crystal; symmetry; method; electric field gradient V_zz at As [×10²¹ V/m²]; quadrupole asymmetry parameter for arsenic; magnitude of C_Q(As) [MHz]; highest As NQR frequency [MHz]; electric field gradient V_zz at P [×10²¹ V/m²]; quadrupole asymmetry parameter for phosphorus
rhombohedral Ca8As3PI4; R-3m, No. 166; r2SCAN+rVV10; 3.12; 0.27; 23.5; 11.9; 1.33; 0.00